compound & symmetry & system & theory & mean outward shift of the defect site's first shell of neighbours [Å] & largest shift of a host atom [Å] \\
\hline
H2InCrO4 & Pm & neutral In vacancy, 32-atom cell & GGA-PBE & 0.131 & 0.309 \\
MgZnO$_2$ & I4$_1$/amd, No. 141 & neutral missing Mg atom, supercell size: 32 atoms & r²SCAN & 0.143 & 0.213 \\